DFT results

Formula  Symmetry  Functional  ΔH_f [eV/atom]
Sc7Cl12  R3  r2SCAN  -2.10